First-principles data

Q: What does r²SCAN give for Sn substituting for Ga in NiGaAlO4 in Imma (1 in 4) (remark: not the ground state; doubtful: the moment doesn't fit the electron count, so bands are partly filled on this k-mesh)?
A: The net μ_spin per cell is 7.458 μB and the maximum spin magnetic moment on a single atom is 1.652 μB.

Q: What does TASK give for indium on the germanium site (In(Ge)) in ordered ZnGe0.5Si0.5N2 in I-4 (1 in 4)?
A: The net μ_spin per cell is 0.996 μB and the maximum spin magnetic moment on a single atom is 0.132 μB.